| Crystal | System | Method | Remark | Ir 4f7/2 core-level binding energy relative to EF (calibrated against one experimental peak) [eV] | Ir 4f7/2 chemical shift referenced to the substrate's own Ir 4f7/2 line [eV] |
|---|---|---|---|---|---|
| bare Ir(111) | surface Ir atom (bonded to 9 Ir, and to Cl of the adsorbate; level with the adsorbate-free surface's top heavy atom; one of 4 alike) beside reacted SiMeCl3 (split into CH3Cl2Si (on Ir) and Cl (on Ir)), coverage 0.98 per nm² | PBEsol ΔSCF on r2SCAN+rVV10 geometries | its lab check passed, but had no case like this; other products may be lower | 60.46 | -0.35 |